DFT results

Crystal & System & Theory & Remark & Result \\
\hline
amorphous HfO$_2$ surface bearing 6.7 OH groups per nm² & reaction C4H4N* + H2O → pyrrole + OH* at a full inhibitor layer of pyrrole (bound by pyrrole + OH* → C4H4N* + H2O; 3.3 per nm²), 1.19 nm² cell & r2SCAN+rVV10 & one patch of a glass that a learned potential made & length of the new O-Hf bond in the product 2.00 Å \\
(100) surface of HfF$_4$ & ligand transfer F* + Hacac → acac* + HF, which hands acac to a top Hf atom (originally bonded to 6 F), 1.52 nm² cell & r2SCAN+rVV10 & - & length of the newly formed O-Hf bond in the product 2.10 Å \\